Calculated properties

Task: estimate the r2SCAN+rVV10 result for the clean SrO-terminated tetragonal SrTiO3(001) surface after substitution of 7.4 O nm⁻² by 2 Cl each (1.21 nm² surface cell) (remark: a rebuilt layer, which a real surface needn't reach; from a provisional projection).
Answer: mean Cl-Ti ICOHP (added Cl bonded to 3 Sr and 1 Ti, with at least one of those over 0.6 Å above it) -2.28 eV, mean Cl-Ti bond order ICOBI (added Cl bonded to 3 Sr and 1 Ti, with at least one of those over 0.6 Å above it) 0.34, mean Cl-Sr ICOHP (added Cl bonded to 3 Sr and 1 Ti, with at least one of those over 0.6 Å above it) -0.69 eV and mean Cl-Sr bond order ICOBI (added Cl bonded to 3 Sr and 1 Ti, with at least one of those over 0.6 Å above it) 0.09